1. trigonal vanadium platinum sulfide VPt2S6 (space group #164): EV93 density of states within about 0.4 eV of the Fermi level 0.322 states/eV per atom, spin polarisation near the Fermi level 71.90 %, largest spin moment on one atom 1.262 μB
2. hexagonal Mn3Ge (space group #194), Zn_Ge, 1 of 6 replaced: DFT (PBEsol) density of states within about 0.4 eV of the Fermi level 1.268 states/eV per atom, spin polarisation near the Fermi level 43.37 %, net spin moment of the cell 23.34 μB, largest spin moment on one atom 1.476 μB
3. monoclinic Rh2Ni5Al7 intermetallic (space group #10), V_Al[0] (site 1 of 4), 28 atoms/cell: DFT (LDA) density of states within about 0.4 eV of the Fermi level 0.474 states/eV per atom
4. tetragonal iron tin germanide Fe13Sn2Ge (space group #123): SCAN+rVV10 density of states within about 0.4 eV of the Fermi level 0.632 states/eV per atom, spin polarisation near the Fermi level -44.48 %, largest spin moment on one atom 2.800 μB
5. V5B2P (space group I4/mcm), neutral H interstitial, 32-atom cell: hybrid DFT (HSE06) density of states within about 0.4 eV of the Fermi level 0.261 states/eV per atom
6. orthorhombic Hf2WPt intermetallic (space group #65): SCAN density of states within about 0.4 eV of the Fermi level 0.621 states/eV per atom
7. tetragonal hafnium molybdenum silicide Hf5MoSi4 (space group #83), Mo_i[0], 30 atoms/cell: optB88-vdW density of states within about 0.4 eV of the Fermi level 0.474 states/eV per atom
8. monoclinic Pt2Se3Te (space group #12): DFT (LDA) density of states within about 0.4 eV of the Fermi level 0.330 states/eV per atom
9. tetragonal HfPd9Bi2 intermetallic (space group #123): r2SCAN+rVV10 density of states within about 0.4 eV of the Fermi level 0.460 states/eV per atom
10. trigonal SnW3S7Se (space group #156), F_i[0], 36 atoms/cell: rev-vdW-DF2 density of states within about 0.4 eV of the Fermi level 0.143 states/eV per atom
11. B2 ZrCo (space group Pm-3m), neutral Zr-on-Co antisite, 32-atom cell: BEEF-vdW (remark: not the ground state) density of states within about 0.4 eV of the Fermi level 1.002 states/eV per atom, spin polarisation near the Fermi level 12.90 %, net spin moment of the cell 11.96 μB, largest spin moment on one atom 1.043 μB
12. Ag7Cu2 (space group C2/m): DFT (LDA) (remark: doubtful) density of states within about 0.4 eV of the Fermi level 0.262 states/eV per atom
13. monoclinic Sc5SbSe4 (space group #12), Te_Se (site 1 of 2), 1 of 12 replaced: DFT (PBEsol) density of states within about 0.4 eV of the Fermi level 0.552 states/eV per atom
14. Au4Cu (space group C2/m), neutral Cu vacancy, 30-atom cell: hybrid DFT (HSE06) density of states within about 0.4 eV of the Fermi level 0.234 states/eV per atom
15. trigonal titanium platinum telluride TiPtTe4 (space group #164), Bi_Pt, 1 of 4 replaced: r2SCAN+D3(BJ) density of states within about 0.4 eV of the Fermi level 0.477 states/eV per atom
16. rhombohedral CoTeS2 (space group #166), V_Co[0], 28 atoms/cell: r2SCAN+rVV10 density of states within about 0.4 eV of the Fermi level 0.379 states/eV per atom
17. tetragonal Fe6GaAl intermetallic (space group #123), Ge_Al, 1 of 4 replaced: DFT (PBEsol) density of states within about 0.4 eV of the Fermi level 0.679 states/eV per atom, spin polarisation near the Fermi level -19.84 %, net spin moment of the cell 54.3 μB, largest spin moment on one atom 2.340 μB
18. tetragonal rhodium zinc tin silicide Rh4Zn2SnSi (space group #123), Sb_Sn, 1 of 4 replaced: DFT (r2SCAN) density of states within about 0.4 eV of the Fermi level 0.306 states/eV per atom
19. tetragonal Pd12CuIn3 intermetallic (space group #123): DFT (PBEsol) density of states within about 0.4 eV of the Fermi level 0.800 states/eV per atom
20. RhAuCuZn (space group F-43m): DFT (PBEsol) density of states within about 0.4 eV of the Fermi level 0.316 states/eV per atom
21. Ba3NiRu2Ir3As6 (space group F222): r2SCAN+rVV10 density of states within about 0.4 eV of the Fermi level 0.546 states/eV per atom
22. Hf2CN (space group R3m), neutral N vacancy, 28-atom cell: vdW-DF3-opt1 density of states within about 0.4 eV of the Fermi level 0.410 states/eV per atom
23. IrRh (space group Pmmn), neutral Rh vacancy, 32-atom cell: r2SCAN+SOC density of states within about 0.4 eV of the Fermi level 1.059 states/eV per atom
24. NbW3Se4Te4 (space group P3m1), neutral Te vacancy (site 3 of 4), 36-atom cell: rev-vdW-DF2 density of states within about 0.4 eV of the Fermi level 0.203 states/eV per atom